First-principles data

| Compound | Space group | Case | Method | Remark | Result |
|---|---|---|---|---|---|
| tantalum phosphide | I4₁md, tetragonal | niobium on the tantalum site, 1 in 18 | LAK | doubtful: it includes the strain energy of another functional's geometry | substitution energy -0.22 eV |
| cubic scandium nitride | - | titanium on the scandium site, 6.25% Ti | GGA-PBE | - | a-axis lattice constant 4.496 Å; mean distance between the dopant and its 6 nearest neighbours 2.175 Å; relative change in volume per atom -1.422 % |